Task: estimate the MACE-MPA-0 (machine-learned potential) result for CuNi2Rh in Cmmm.
Answer: G_Hill 89.89 GPa, VRH-averaged elastic modulus E 233.9 GPa, Poisson's ratio from the Hill-averaged bulk and shear moduli 0.301, aggregate compressional wave velocity V_P 5.711 km s⁻¹, transverse wave speed c_T in a polycrystalline solid 3.048 km s⁻¹ and θ_D from elastic constants 440.6 K

Task: estimate the SevenNet-0 (machine-learned potential) result for GaIn2As3 in P3m1.
Answer: G_Hill 19.91 GPa, VRH-averaged elastic modulus E 52.24 GPa, C11 76.27 GPa, C12 34.10 GPa, C13 30.17 GPa and C33 75.77 GPa

Q: What does PET-MAD-S 1.6 (machine-learned potential) give for wurtzite SiGe in P63mc?
A: The G_Hill is 48.92 GPa, the VRH-averaged elastic modulus E is 122.0 GPa and the relative energy E_rel (reference: Pmma structure) is 23.74 meV atom⁻¹.

Task: estimate the DFT-PBE result for PbSi3Ge4 in Amm2 (remark: doubtful).
Answer: G_Hill 35.13 GPa, VRH-averaged elastic modulus E 86.77 GPa, Poisson's ratio from the Hill-averaged bulk and shear moduli 0.235, aggregate compressional wave velocity V_P 4.527 km s⁻¹, transverse wave speed c_T in a polycrystalline solid 2.664 km s⁻¹ and θ_D from elastic constants 303.0 K

Task: estimate the PET-OMAD-S+D3(BJ) (machine-learned potential) result for ZnCdMg2S4 in P3m1 (on the lattice of Mg2CdZnSe4).
Answer: G_Hill 21.03 GPa, VRH-averaged elastic modulus E 52.65 GPa, C11 63.79 GPa, C12 22.80 GPa, C13 17.84 GPa and C33 73.53 GPa

Task: estimate the GFN1-xTB (tight binding) result for hcp titanium.
Answer: G_Hill 55.96 GPa, VRH-averaged elastic modulus E 149.7 GPa, structural energy difference ΔE relative to the fcc phase 12.30 meV atom⁻¹, Poisson's ratio from the Hill-averaged bulk and shear moduli 0.337, aggregate compressional wave velocity V_P 7.238 km s⁻¹ and transverse wave speed c_T in a polycrystalline solid 3.585 km s⁻¹
When it is measured, the shear modulus is 43.8 GPa (293 K), the Young's modulus is 103 GPa (in compression), the Poisson's ratio is 0.31 (polycrystal, 298 K), the longitudinal speed of sound is 6.1 km/s (isotropic) and the transverse speed of sound is 3182 m/s (293 K).

Q: What does PET-OMat-S (machine-learned potential) give for layered hexagonal aluminium nitride in P63/mmc?
A: The G_Hill is 119.3 GPa, the VRH-averaged elastic modulus E is 298.3 GPa, the energy relative to wurtzite is 114.6 meV atom⁻¹, the Poisson's ratio from the Hill-averaged bulk and shear moduli is 0.251, the aggregate compressional wave velocity V_P is 10.22 km s⁻¹ and the transverse wave speed c_T in a polycrystalline solid is 5.897 km s⁻¹.
Measurements on AlN (P63mc) find a shear modulus of 128 GPa (isotropic average), a Young's modulus of 310 GPa (ceramic, 99.8% purity), a Poisson's ratio of 0.238 (ceramic, hot pressed, 2 um grains, 1% voids) and a longitudinal speed of sound of 11 km/s. Measurements on AlN (wurtzite, P63mc) find a transverse speed of sound of 6.333 km/s.

Task: estimate the MACE-MPA-0 (machine-learned potential) result for NiCoFeMn in Pmm2 (remark: not the ground state).
Answer: G_Hill 72.19 GPa, VRH-averaged elastic modulus E 182.5 GPa, Poisson's ratio from the Hill-averaged bulk and shear moduli 0.264, aggregate compressional wave velocity V_P 5.216 km s⁻¹, transverse wave speed c_T in a polycrystalline solid 2.955 km s⁻¹ and θ_D from elastic constants 433.8 K
Experimentally, NiCoFeMn (Fm-3m) has a shear modulus of 77 GPa (polycrystal) and a Poisson's ratio of 0.22 (polycrystal).

Q: What does PET-OMAD-S (machine-learned potential) give for Al2InAs3 in I-4m2?
A: The G_Hill is 30.33 GPa, the VRH-averaged elastic modulus E is 78.34 GPa, the C11 is 111.2 GPa, the C12 is 28.18 GPa, the C13 is 49.09 GPa and the C33 is 88.06 GPa.

Task: estimate the SevenNet-0 (machine-learned potential) result for W2InCuO8 in P2.
Answer: G_Hill 33.60 GPa, VRH-averaged elastic modulus E 91.47 GPa, Poisson's ratio from the Hill-averaged bulk and shear moduli 0.361, aggregate compressional wave velocity V_P 4.499 km s⁻¹, transverse wave speed c_T in a polycrystalline solid 2.099 km s⁻¹ and θ_D from elastic constants 305.4 K

Task: estimate the revPBE+D3(BJ) result for MgGeN2 in R3m.
Answer: G_Hill 63.33 GPa, VRH-averaged elastic modulus E 163.6 GPa, C11 245.9 GPa, C12 88.81 GPa, C13 53.52 GPa and C33 297.4 GPa

Q: What does SevenNet-0 (machine-learned potential) give for SrCaHf2O6 in P4/mmm?
A: The G_Hill is 90.15 GPa, the VRH-averaged elastic modulus E is 229.2 GPa, the C11 is 341.8 GPa, the C12 is 82.05 GPa, the C13 is 79.78 GPa and the C33 is 338.4 GPa.